Calculated properties

At the rVV10 level, Ga7AlS8 (P3m1) shows an average electron effective mass of 0.19 m_e.

According to DFT (PBEsol), CaZnOTe (P63mc) has an average electron effective mass of 0.23 m_e.